At the RPA, on RPBE's structures level, the (001) surface of Sr2Pd6As [C2/m] shows a hydrogen adsorption energy in the random phase approximation of -0.66 eV, an E$_{ads}$^RPA(CO) of -1.54 eV and an adsorption energy difference (H minus CO) in the random phase approximation of 0.88 eV.
At the r2SCAN+rVV10 level, Cd2GeSiAs4 [I-4] shows a volume per atom of 24 Å³ per atom.